Computed values

With r²SCAN+rVV10, we obtain for AlGeTe3 (space group R-3) an effective electron mass m_n* in the direction of lowest mass of 0.24 mₑ, an effective electron mass m_n* in the direction of largest mass of 0.82 mₑ, a vertical energy gap from the conduction band edge to the next band up of 0.25 eV, a minimum CB to CB+1 separation ΔE_min around the CBM of 0.11 eV, an energy separation between the CBM and the opposite-spin conduction band edge of 0.00 eV and a smallest principal effective mass of holes of 0.33 mₑ.